cubic F6FeMnRb (F-43m), transition: Curie by r2SCAN+U fit to orders, Monte Carlo => T_C (energy-mapping method) 311 K
defect chalcopyrite In2Se4Zn by r2SCAN+rVV10 => crystallographic density D_x 5.41 g/cc, energy above the convex hull of competing phases -19 meV per atom, crystal binding energy relative to isolated atoms 3.28 eV/atom; vs observed: density = 5.44 g/cm³ (defect chalcopyrite)
monoclinic MnI2·2H2O (Cm) by r2SCAN+rVV10 => cell volume per atom 18 A^3/atom
Ti2PtC (P63/mmc) by DFT-r2SCAN => magnetization M 0.0 Bohr magnetons per atom
trigonal IrMnO6Sr (P312) by r2SCAN+U => crystallographic density D_x 5.97 g/cc, energy above the convex hull of competing phases -39 meV per atom
Na3RuO4 (P2/c) by DFT-r2SCAN => crystallographic density D_x 4.20 g/cc, crystal binding energy relative to isolated atoms 4.21 eV/atom
Na4Fe2O5 (P-1) by DFT-r2SCAN => maximum magnetic moment on an individual atom 3.46 μ_B, magnetization 0.00 T, FM stabilisation energy against the most favourable competing order -194 meV per magnetic atom
Ni2FeO3(OH) (Pm) by r2SCAN+U => cell volume per atom 9 A^3/atom
hexagonal Co3Si2Ti (P6/mmm) by DFT-r2SCAN => crystallographic density D_x 6.47 g/cc, energy above the convex hull of competing phases 200 meV per atom, crystal binding energy relative to isolated atoms 5.12 eV/atom, total DOS at the Fermi energy 0.51 per eV per atom
orthorhombic H6I2N2Ni (Imm2) by HSE06+D3 => magnetization M 0.0 Bohr magnetons per atom
Cs2NaBi3 (P63/mmc) by r2SCAN+rVV10 => cell volume per atom 39 A^3/atom
rhombohedral BiKO8S2 (R32) by DFT-HSE06 => computed lowest direct bandgap 5.94 eV, crystallographic density D_x 3.91 g/cc, energy above the convex hull of competing phases -7 meV per atom